Calculated properties

CuVP2O8 (P21/m) by PBE+U -> cell parameter a 4.921 Å, b lattice parameter 5.965 Å, lattice constant c 10.03 Å, β (conventional cell) 94.40 degrees
ScFeGe (P-62m, hexagonal) by PET-OMat-S (machine-learned potential) (remark: doubtful: it relaxed to a cell whose proportions differ from the given one's by over 8%) -> E<sub>form</sub> -0.57 eV atom⁻¹